* La2Rh4NiPtB2 (space group I4/mmm): PBEsol average DOS within approximately ±0.4 eV of the Fermi level 0.213 states/eV per atom, GH 61.56 GPa, E_Hill 165.9 GPa, highest zone-center phonon frequency of the computed cell 627.3 1/cm, excess enthalpy over a mechanical mixture of P4/mmm LaRh2PtB and P4/mmm LaRh2NiB -1.891 meV atom⁻¹, Voigt-Reuss-Hill Poisson ratio ν_VRH 0.347
* intermetallic PdAl2 (space group Fm-3m, no. 225): r2SCAN (remark: doubtful) average DOS within approximately ±0.4 eV of the Fermi level 0.318 states/eV per atom